Calculated properties

H_i in a-In-Nb-O (In:Nb = 5:1), mean of the values at the individual sites by DD-PBE0 (remark: a learned potential made the glass; leaves out levels buried in the valence band, so may be too shallow) => filled Kohn-Sham level of H relative to the conduction band minimum (charge -1) -3.01 eV